Calculated properties

At the RPBE//rev-vdW-DF2 level, MoHI$_3$(a) → MoI$_3$(a) + H(a) on the Mo(110) facet (remark: this method puts whole depositions too far uphill; a bond is so stretched that an adsorbate may be little more than its pieces) shows a reaction energy (each species adsorbed separately) of -0.13 eV.
At the optB88-vdW//r2SCAN+rVV10 level, the reaction Mo(CO)6 → Mo(CO)5* + CO at a full inhibitor layer of bis(dimethylamino)dimethylsilane (bound by SiMe2(NMe2)2 + H* → SiC4H12N* + C2H7N; 1.8 per nm²), less one molecule per cell, on amorphous Al$_2$O$_3$ surface bearing 7.2 OH groups per nm² (surface cell area 1.11 nm²) (remark: not checked against measurements; one patch of a glass that a learned potential made; the slab has a lower form) shows a reaction energy (from the separated reactants to the adsorbed products) of -0.50 eV and a reaction energy (from the separated reactants to the separated products) of -0.22 eV.
According to RPBE//rev-vdW-DF2, dissociation of adsorbed CH$_3$CH$_2$CH$_2$ into CH$_3$CHCH$_2$* and H* on Si-terminated CoSi$_2$(111) (remark: not checked against measurements) has a reaction energy (each species adsorbed separately) of 0.82 eV.
At the optB88-vdW//rev-vdW-DF2 level, the reaction CH$_3$C(C)C(CH$_2$)CH$_3$* + O* → CH$_3$C(CH$_2$)C(C)CH$_2$* + OH* on the Ru(10$\bar{1}$5) surface (remark: not checked against measurements) shows a reaction energy (each species adsorbed separately) of -0.07 eV.
According to rev-vdW-DF2, the reaction ScHI2* → ScI2* + H* on Al/Sc-terminated Al3Sc(111) (remark: this method puts whole depositions too far uphill) has a reaction energy (each species adsorbed separately) of -0.06 eV.
According to r2SCAN+rVV10//rev-vdW-DF2, CHCHCC(a) → CHCHC(a) + C(a), Al$_3$Ti(110), Al termination (remark: not checked against measurements) has a reaction energy (each species adsorbed separately) of 0.44 eV.
At the optB88-vdW//rev-vdW-DF2 level, the reaction CHCOH* → CCOH* + H* on Rh(211) (remark: not checked against measurements) shows a reaction energy (each species adsorbed separately) of -0.15 eV.
According to rev-vdW-DF2 on r2SCAN+rVV10 geometries, the reaction Si-H + NH3 → Si-NH2 + H2 of one molecule with one Si-H bond in hydrogenated a-SiC containing 42 atom % H (Si$_{40}$C$_{44}$H$_{60}$ supercell) (for a single site chosen for its low-energy product, bond length 1.5 Å, the Si under attack bound to 1 H and 3 C and the departing H to 1 Si) (remark: the same calculation in r2SCAN+rVV10 missed its lab check on reaction energies; the glass is a bond-switching model) has a reaction energy (from the free gas and the empty glass, with the by-product removed to the gas, negative if favourable) of -0.33 eV.
According to rev-vdW-DF2//r2SCAN+rVV10, the reaction O-H* + Hf(OtBu)4 → O-Hf(OtBu)3* + tBuOH (Hf(OtBu)4 = tetrakis(tert-butoxo)hafnium) at a full inhibitor layer of acetic acid (bound by AcOH + OH* → C2H3O2* + H2O; 6.7 per nm²), less one molecule per cell, on amorphous HfO2 with 6.7 OH per nm² (1.19 nm² cell) (remark: not checked against measurements; a surface atom is drawn up, over an unknown barrier; one patch of a glass that a learned potential made) has a reaction energy (from the separated reactants to the adsorbed products) of -0.06 eV and a reaction energy (from the separated reactants to the separated products) of 0.19 eV.
At the RPBE//rev-vdW-DF2 level, Ti(NH$_2$)Cl(ads) → Ti(NH)Cl(ads) + H(ads) on TiN(100) with mixed N/Ti termination (remark: this method puts whole depositions too far uphill) shows a reaction energy (each species adsorbed separately) of 0.62 eV.
According to optB88-vdW//r2SCAN+rVV10, the reaction [C2H3O2]* + Hf(MeCp)2Me(OMe) → Me* + [C2H3O2]Hf(MeCp)2(OMe) (Hf(MeCp)2Me(OMe) = methoxo(methyl)bis(methylcyclopentadienyl)hafnium) at a full inhibitor layer of acetic acid (bound by AcOH + OH* → C2H3O2* + H2O; 3.4 per nm²) on amorphous SiO$_2$ surface bearing 4.1 OH groups per nm² (surface cell area 1.45 nm²) (remark: not checked against measurements; one patch of a glass that a learned potential made; the slab has a lower form) has a reaction energy (from the separated reactants to the adsorbed products) of -1.88 eV.
According to optB88-vdW//r2SCAN+rVV10, the reaction OH* + AcOH → OAc* + H2O (AcOH = acetic acid) on Cu2O(100) with 5.6 bridging OH per nm² (a model of copper's native oxide) (1.43 nm² cell) (remark: not checked against measurements) has a reaction energy (from the separated reactants to the adsorbed products) of -0.43 eV, a reaction energy (from the separated reactants to the separated products) of -0.15 eV and a desorption energy of the gaseous product of 0.29 eV.